DFT results

* chalcopyrite MgSiP₂ in I4̄2d, No. 122: r2SCAN+rVV10 G 37 GPa, modulus of elasticity in tension 96 GPa
* TlGa₅Te₈ in P2, No. 3: r2SCAN+rVV10 net spin moment 0.00 μB per atom